DFT results

Q: What does r2SCAN give for wurtzite AlN with 33.3% Lu on the cation sublattice ((0001) film at -2% biaxial strain, one quasi-random Al32Lu16N48 cell) (remark: not checked against measurements)?
A: The √(C33^D/ρ) is 6.84 km s⁻¹.

Q: What does harmonic transition-state theory on RPBE//rev-vdW-DF2 give for the NiI* → Ni* + I* step on the (111) surface of NiSi with mixed Ni/Si termination?
A: The log10 of the forward rate coefficient in s⁻¹ at 200 °C is 7.4, the log10 of the forward rate coefficient in s⁻¹ at 300 °C is 8.2, the log10 of the forward rate coefficient in s⁻¹ at 400 °C is 8.8 and the common logarithm of the rate constant of the back reaction in s⁻¹ per site, at 300 °C and unit coverages is 9.0.

Q: What does r²SCAN molecular dynamics give for the recoil ejection of GeH2 from the surface of H-passivated Si0.5Ge0.5(100)-2×1 (one H on every dimer atom) after an uptake of 3.3 HF/nm² (kick along the outward normal to the group GeH2 as a whole, which has 2 Ge-Si bonds to the surface and whose Ge lies 3.16 Å below the highest atom, 1.22 nm² cell at 0 K, one trajectory after a recoil of 6.368 eV)?
A: The change in potential energy ΔU at t = 309.34 fs is 4.57 eV, the change in potential energy ΔU at t = 405.34 fs is 4.70 eV, the change in potential energy ΔU at t = 510.34 fs is 4.52 eV and the change in potential energy ΔU at t = 627.34 fs is 4.66 eV.

Task: estimate the HSE06 result for a Na atom occupying a Hf lattice site (Na_Hf) in m-hafnium(IV) oxide (in its lowest form at each charge) (remark: not checked against measurements).
Answer: lowest principal value of the defect elastic dipole, q = -3, Fermi energy at the valence-band maximum (expansion positive) 4.4 eV, middle of the three eigenvalues of the elastic dipole P, charge state q = -3, Fermi level pinned at the VBM, P > 0 for expansion 8.9 eV and P1 in the -3 charge state for EF = Ev (elastic dipole principal values ordered P1 ≥ P2 ≥ P3, positive for dilatation of the crystal) 20.4 eV

Task: estimate the r2SCAN result for an ordered alloy with Ga on 1 of 16 Si sites in Si in Fd-3m (neutral Si15Ga cell of symmetry F-43m, in shear on (111) along [11-2], other stresses relaxed).
Answer: Si-Ga bond length (most elongated bond of this type) under a shear strain of 17.5% 2.425 Å, Si-Ga bond length (most elongated bond of this type) under a shear strain of 21% 2.440 Å, Si-Ga bond length (most elongated bond of this type) under a shear strain of 24.5% 2.458 Å, Si-Ga bond length (most elongated bond of this type) under a shear strain of 28% 2.470 Å, Si-Ga bond length (most elongated bond of this type) under a shear strain of 31.5% 2.487 Å and Si-Ga bond length (most elongated bond of this type) under a shear strain of 35% 2.502 Å

Q: What does HSE06 + Boltzmann transport with a constant relaxation time give for NbRuB in Pmma, no. 51 (r2SCAN structure, axes b < c < a) (remark: the same calculation in r2SCAN missed its lab check on Hall coefficients for a constant mean free path; a component's sign depends on the scattering that is assumed; so anisotropic that a polycrystal's value can lie far from the mean)?
A: The normal Hall coefficient at 295 K (low field along a, negative for n-type conduction) is 0.253 ×10⁻¹⁰ m³/C, the weak-field ordinary Hall coefficient at 295 K with the magnetic field along the b axis is -11.9 ×10⁻¹⁰ m³/C, the ordinary Hall coefficient R0 in the low-field limit (T = 295 K, H ∥ c, negative for electrons) is -3.84 ×10⁻¹⁰ m³/C and the ordinary Hall coefficient R0 in the weak-field limit at 295 K, averaged over directions (negative for electron-like carriers) is -5.16 ×10⁻¹⁰ m³/C.

Q: What does HSE06-D3(BJ)//r²SCAN+rVV10 give for H2 adsorbed on a full inhibitor layer of acetic acid (bound by AcOH + OH* → C2H3O2* + H2O; 0.7 per nm²) on methylated amorphous SiO2 (a model of SiOCH), with 2.8 Si-CH3 and 1.4 OH per nm² (1.45 nm² cell) (remark: r2SCAN+rVV10 missed its lab check on layers' densities and losses; one patch of a glass that a learned potential made; the slab may have a lower form)?
A: The adsorption energy of the intact molecule, negative when bound is -0.09 eV.

Q: What does optB88-vdW//r²SCAN+rVV10 give for the reaction HfCp(NMe2)3 → Hf(C5H5)(NMe2)2* + NMe2* (HfCp(NMe2)3 = (cyclopentadienyl)tris(dimethylamido)hafnium) at a full inhibitor layer of isopropanol (bound by iPrOH → C3H7O* + ½ H2; 4.0 per nm²) on bare W(110) (1.48 nm² cell) (remark: not checked against measurements; a product has no bond to the surface, and might desorb)?
A: The ΔE, separated reactants → adsorbed products is 1.03 eV.

Q: What does r²SCAN+rVV10 give for an m-HfO2 (001) slab in vacuum (P21/c, 6 cation layers) (2×1 cell, bare, doped with 2 Al for Hf and 1 O vacancy per 53 Å² cell, dopants in the middle layers) (remark: not checked against measurements; the k-mesh can miss a band edge)?
A: The IE (higher-E_vac face) is 7.42 eV, the ionization potential (IP) at the face with the lower vacuum level is 7.20 eV, the χ (face with higher E_vac) is 3.41 eV, the electron affinity of the surface with the lower vacuum level is 3.20 eV and the calculated E_gap (counting any surface states) is 4.0 eV.

Task: estimate the ωB97M-V//r²SCAN+rVV10 result for the reaction Mn* + 2 Cl* + CH4(g) → Mn vacancy + MnCl(CH3)(g) + HCl(g) at a top Mn atom (originally bonded to 5 Cl) on MnCl2(10-14) (1.58 nm² cell) (remark: r2SCAN+rVV10 missed its lab check on which materials etch).
Answer: ΔE_overall per atom removed 5.14 eV

Task: estimate the rev-vdW-DF2 result for interstitially dissolved F in the subsurface region of NiAl(110) terminated by Al and Ni (1.4 F atoms/nm², most stable site up to 2.15 Å deep) (remark: this method missed its lab check on pure metals).
Answer: absorption energy E_abs of F referenced to HF(g) − 1/2 H2(g) (negative when exothermic) 2.17 eV

Task: estimate the LAK with a full core hole on r²SCAN geometries result for an O atom (neighbours Ga at 2.05 Å (which has 6 O), Zn at 2.05 Å (5 O), Ga at 2.09 Å (4 O), In at 2.15 Å (5 O); 2.85 Å from the defect) at an O vacancy (charge 0; the missing O was bonded to 2 Ga and 1 Zn; nearest metals Ga at 1.6 Å, Zn at 1.6 Å, Ga at 1.7 Å, Zn at 3.1 Å and In at 3.3 Å) in non-crystalline InGaZnO4 (1 eV broadening, energy scale calibrated to ZnO's measured peak) (remark: such values missed their lab check; a learned potential made the glass).
Answer: oxygen K-edge XAS onset (0.25 Mb cross-section threshold) 531.44 eV, O K-edge XAS centroid (528–548 eV) 538.57 eV, photon energy of the 1st of 4 absorption maxima at the oxygen K edge 534.8 eV, O K-edge absorption peak energy (2nd of 4 peaks) 538.8 eV, photon energy at the 3rd of 4 O K-edge absorption maxima 541.3 eV and X-ray absorption peak energy Ep (O K edge, 4th of 4 peaks) 545.2 eV

Task: estimate the PBE0-D3(BJ)//ωB97X-D3(BJ) result for the gas-phase dissociative ionization e⁻ + Ru(CO)3(PMe3) → Ru(CO)3⁺ + PMe3 + 2 e⁻ (remark: not checked against measurements).
Answer: thermochemical threshold Eth(0 K) 9.70 eV

Q: What does r2SCAN give for the Sc vacancy on Al/Sc-terminated L12 Al3Sc(100) (ideal cut, lowest-energy termination) (remark: this method missed its lab check on pure metals' adatoms; uses lower magnetic states in which it wasn't relaxed)?
A: The migration energy Em is 2.43 eV and the activation energy for diffusion (formation + migration), stoichiometric crystal at 300 °C is 2.99 eV.

Task: estimate the G₀W₀@r²SCAN + r²SCAN relaxation energies result for substitutional Pd (Pd_Ge) in diamond-cubic germanium (remark: an unsure finite-size correction; spin-orbit coupling matters here, and is left out; less sure for a partly filled d or f shell; a charge may not be stable; not converged with the cell's size; not checked against measurements).
Answer: (-/2-) double acceptor level above the valence band 0.82 eV

Q: What does harmonic transition-state theory on optB88-vdW//rev-vdW-DF2 give for the reaction cyclo[C(CH(CH3)2)CH(O)CHC(CH2)CHCH]* + O* → cyclo[C(C(CH3)2)CH(O)CHC(CH2)CHCH]* + OH* on Ru(0001) (remark: the same calculation in rev-vdW-DF2 missed its lab check on barriers)?
A: The log10 of the forward rate constant in s⁻¹ at 200 °C, per site at unit coverages is -3.2, the log10 of the forward rate constant in s⁻¹ at 300 °C, per site at unit coverages is -0.3, the log10 of the forward rate constant in s⁻¹ at 400 °C, per site at unit coverages is 1.7 and the common logarithm of the rate constant of the back reaction in s⁻¹ per site, at 300 °C and unit coverages is 6.0.

Task: estimate the r²SCAN+rVV10 result for lone chromium adatom on suspended monolayer graphene with a single C vacancy whose 3 bordering atoms are all nitrogen substitutionals (at the transition state for passing through) (remark: the spin state depends on the k-mesh; the saddle is unconfirmed).
Answer: atomic moment of chromium by Hirshfeld analysis 3.20 Bohr magnetons and net spin moment 3 Bohr magnetons

Q: What does ωB97M-V/C-PCM//B3LYP-D4 give for the reaction Si(OH)3-SiH2OH + F⁻ (Si-Si cleavage, aqueous, Si cluster model) (3 further explicit waters, etchant at 1 mol/L, associative path) (remark: this method missed its lab check)?
A: The Gibbs energy ΔG of the post-reactive complex relative to the reactants at infinite separation (25 °C) is -126.2 kJ/mol.

Task: estimate the PBE0-D3(BJ)//ωB97X-D3(BJ) result for gaseous GaH3(PMe3) (name: trihydrido(trimethylphosphine)gallium) (remark: not checked against measurements).
Answer: vertical ionization potential 9.24 eV and first adiabatic ionization energy (cation fragmented but still loosely held together) 7.43 eV

Q: What does LAK on r²SCAN geometries give for an O atom (bonded to 3 In and 1 Zn at 2.02 to 2.33 Å) in a-InGaZnO (In:Ga:Zn = 4:2:3) (defect-free, quenched sample 1) (remark: such values missed their lab check; a learned potential made the glass)?
A: The ¹⁷O C_Q is -1.70 MHz.

Task: estimate the rev-vdW-DF2 result for F2 adsorbed on bare θ-TaN(0001), ending in Ta (coverage 1.12 per nm², reacted: split into 2 × F (on Ta), 1 F-F bond opened) (remark: the same calculation in r2SCAN+rVV10 missed its lab check; the surface is metastable, as it has a lower form).
Answer: reactive chemisorption energy, gas-phase reference (negative = exothermic) -9.77 eV

Q: What does optB88-vdW//rev-vdW-DF2 give for decomposition of adsorbed Mo(CH2CHCH2)(CO)2 to adsorbed Mo(CH2CHCH2)(CO) and adsorbed CO on the Mo(110) surface (remark: the same calculation in rev-vdW-DF2 missed its lab check)?
A: The forward activation barrier from the adsorbed reactant is 0.21 eV.

Q: What does ωB97X-D3(BJ) give for gaseous CoHCl(CO)3?
A: The dipole moment μ is 3.83 D.

Q: What does r²SCAN+rVV10//rev-vdW-DF2 give for CH3O* → CH3* + O* on the Si-terminated tetragonal MoSi2(112) surface (remark: the same calculation in rev-vdW-DF2 missed its lab check)?
A: The forward activation barrier from the adsorbed reactant is 1.99 eV.

Task: estimate the LDA result for wurtzite GaN with Zn on 12.5% of the cation sites and Si on 12.5% of the cation sites (stress-free, one quasi-random Ga36Zn6Si6N48 cell, single domain) (remark: not checked against measurements).
Answer: piezoelectric tensor component e33 0.78 C/m2, piezoelectric tensor component e31 -0.47 C/m2, piezoelectric tensor component e15 -0.32 C/m2 and e31,f -0.67 C/m2

Task: estimate the r²SCAN+rVV10 result for the etch step NF3(g) → F (on 1 Si) + NF2 (near the surface, with no covalent bond to it) (NF3 breaking its N-F bond) on CoSi2(111) (Si/Co/Si top trilayer, no adsorbates) (1.10 nm² cell) (remark: not checked against measurements).
Answer: ΔE_ads before reaction (negative if bound) -0.16 eV

Q: What does r2SCAN give for the 180° ferroelectric domain wall on (110) in tetragonal PbTiO3 (at +1% biaxial strain across the polar axis) (remark: not checked against measurements)?
A: The domain-wall energy is 234.1 mJ/m², the domain-wall migration barrier per unit area is 231.2 mJ/m² and the change in polarization across the domain wall is 217.9 μC/cm2.

Task: estimate the r²SCAN+rVV10 result for Sn adatom on free-standing O-doped 1H-WSe2 monolayer (one upper-face Se replaced by O) (at the transition state for passing through).
Answer: z (mid-plane of the sheet = 0) -0.96 Å, Bader charge on the Sn atom 0.70 e, atomic moment of tin by Hirshfeld analysis 0.00 Bohr magnetons, net spin moment 0 Bohr magnetons, nearest-neighbour Sn–Se distance 2.40 Å and nearest-neighbour Sn–W distance 2.52 Å

Q: What does PBEsol give for sulfur at the coincidence-lattice interface between Cu(111) and the N-terminated (000-1) face of wurtzite-structure AlN (one solute atom per 0.72 nm², matched at 13:9 surface cells, rotated by 13.9°, AlN strained by -2.2% and -2.2%) (remark: not checked against measurements; an idealized interface, with no sites tried inside the AlN)?
A: The E_seg,min (from a bulk Cu substitutional site, negative if bound) is -0.73 eV.

Q: What does rev-vdW-DF2//r²SCAN+rVV10 give for MoO2Cl2 adsorbed on a full inhibitor layer of butanal (bound by butanal → C4H7O* + ½ H2; 5.6 per nm²) on bare (100) face of TiN (1.78 nm² cell) (remark: not checked against measurements; it binds more strongly between the inhibitors; its electronic state is in doubt)?
A: The adsorption energy of the intact molecule, negative when bound is -0.52 eV.

Task: estimate the ωB97M-V//ωB97X-D3(BJ) result for the gas-phase dissociative ionization e⁻ + IrCl3(NH2) → IrCl3 + NH2⁺ + 2 e⁻ (remark: not checked against measurements).
Answer: thermochemical threshold Eth(0 K) 13.64 eV

Task: estimate the scalar-relativistic r²SCAN result for an isolated neutral Si–Ag atom pair (lowest electronic state found, positive if the Ag end is positive).
Answer: dipole moment μ at an interatomic distance of 0.5 Å 1.04 D, dipole moment μ at an interatomic distance of 0.6 Å 2.26 D, dipole moment μ at an interatomic distance of 0.7 Å 2.79 D, dipole moment μ at an interatomic distance of 0.8 Å 3.07 D, dipole moment μ at an interatomic distance of 0.9 Å 0.42 D and dipole moment μ at an interatomic distance of 1 Å 0.12 D